amorphous HfO2 with 6.7 OH per nm², C atom (in a molecule with no bond to the surface; bonded to 3 H and S) of intact adsorbed MeSO3H, coverage 0.84 per nm² | PBEsol ΔSCF on r2SCAN+rVV10 geometries (remark: not checked against measurements; one small patch, and a learned potential made the glass; at best metastable, as a reacted form is lower) | C 1s binding energy shift with respect to C bound to 3 H and one S in gaseous methanesulfonic acid: -1.89 eV
pristine C54 TiSi2(001), C atom (bonded to 2 H, O and C; one of 4 alike) of intact adsorbed Si(OEt)4, coverage 0.64 × 10¹⁴ cm⁻² | RPBE ΔSCF on r2SCAN+rVV10 geometries (remark: not checked against measurements; the thin slab distorts; the surface is metastable, as it has a lower form) | core-level C 1s binding-energy shift (relative to C bonded to 2 H, O and C in gaseous Si(OEt)4, after adding the adsorbate-free surface's work function): -1.64 eV
β-Si3N4(0001) with 6.0 NH2 and 6.0 NH per nm², C atom (in C3H12HfN3; bonded to 3 H and N) of the adsorbed product of the step N-Hf(NH2)(NEtMe)2* + NH3 → N-Hf(NH2)2(NEtMe)* + HNEtMe (earlier: Hf(NEtMe)4 binds at N-H and loses NEtMe as HNEtMe, then NH3 replaces the grafted group's NEtMe with NH2, releasing HNEtMe), coverage 0.67 per nm² | r2SCAN ΔSCF on r2SCAN+rVV10 geometries (remark: not checked against measurements; the product may have lower forms) | core-level C 1s binding-energy shift relative to C bonded to 3 H and N in gaseous Hf(NEtMe)4, a mean over 4 such atoms: -1.32 eV | initial-state component of the C 1s core-level shift (CLS) with respect to C bonded to 3 H and N in the free Hf(NEtMe)4 molecule, averaged over the 4 such atoms: -0.62 eV | final-state effect on the carbon 1s binding-energy shift relative to carbon bonded to 3 H and N in gas-phase Hf(NEtMe)4, averaged over 4 such sites: -0.70 eV
clean β-Ga2O3(010) slab, C atom (in C6H16NSi; bonded to 3 H and C; one of 4 alike) of reacted SiH3(NiPr2) (split into C6H16NSi (on Ga and O) and H (on Ga)), coverage 0.73 × 10¹⁴ cm⁻² | PBEsol ΔSCF on r2SCAN+rVV10 geometries (remark: not checked against measurements; the surface is metastable, as it has a lower form; other products may be lower) | C 1s core-level shift with respect to C bound to 3 H and another C in gaseous SiH3(NiPr2): 0.44 eV
Ru(0001), with a quarter layer of O in hcp hollows (2×2), C atom (in C4H11NSi; bonded to 3 H and C; 3.3 Å above the adsorbate-free surface's top heavy atom) of reacted SiH3(NEt2) (split into C4H11NSi (on O and Ru) and 2 × H (on Ru)), coverage 0.99 per nm² | RPBE ΔSCF on r2SCAN+rVV10 geometries (remark: not checked against measurements; other products may be lower; the hole is probably overscreened in this small cell) | core-level C 1s binding-energy shift (relative to C bonded to 3 H and C in gaseous SiH3(NEt2), after adding the adsorbate-free surface's work function): -0.38 eV
gaseous acetic acid (AcOH), C atom (bonded to 3 H and C), free molecule | all-electron r2SCAN ΔSCF on r2SCAN+rVV10 geometries | C 1s chemical shift referenced to the carbon atom bonded to 4 H in the free CH4 molecule: 0.71 eV
bare Mo(110), C atom (bonded to H, 2 C and Hf; one of 7 alike) of intact adsorbed Hf(MeCp)2Me(OMe), coverage 0.65 per nm² | r2SCAN ΔSCF on r2SCAN+rVV10 geometries (remark: not checked against measurements; partly dissociated, with a bond stretched by over 18%; at best metastable, as a reacted form is lower) | core-level C 1s binding-energy shift (relative to C bonded to H, 2 C and Hf in gaseous Hf(MeCp)2Me(OMe), a weighted mean over 8 such atoms, after adding the adsorbate-free surface's work function): -0.41 eV | initial-state part of the C 1s shift (relative to C bonded to H, 2 C and Hf in gaseous Hf(MeCp)2Me(OMe), a weighted mean over 8 such atoms, after adding the adsorbate-free surface's work function): 1.82 eV | final-state (screening) part of the C 1s shift (relative to C bonded to H, 2 C and Hf in gaseous Hf(MeCp)2Me(OMe), a weighted mean over 8 such atoms, after adding the adsorbate-free surface's work function): -2.23 eV
monoclinic ZrO2(-111) hydroxylated to 4.5 bridged OH groups/nm², C atom (bonded to 2 O and C, and to O of the surface) of intact adsorbed CF3COOH, coverage 0.75 × 10¹⁴ cm⁻² | r2SCAN ΔSCF on r2SCAN+rVV10 geometries (remark: not checked against measurements; at best metastable, as a reacted form is lower; a bond of the surface opens) | C 1s core-level shift with respect to C bound to 2 O and another C in gaseous CF3COOH: -2.25 eV | C 1s BE shift due to initial-state effects (ref. C bound to 2 O and C in CF3COOH vapour): -0.10 eV | final-state contribution to the C 1s core-level shift relative to C bonded to 2 O and C in gas-phase CF3COOH: -2.15 eV